First-principles data

formula; space group; theory; result
tetragonal Al1 Ir2 Ti1 Y1; I-4m2; r2SCAN meta-GGA; "plasma frequency 3.63 eV; rms Fermi velocity 3.53 ×10⁵ m/s; resistivity times mean free path 14.3 ×10⁻¹⁶ Ω m²; lowest plasma frequency 3.29 eV; highest plasma frequency 3.79 eV; resistivity times mean free path along best axis 12.7 ×10⁻¹⁶ Ω m²"
tetragonal As1 O10 V3; P-4m2; HSE06 hybrid DFT; calculated band gap 3.03 eV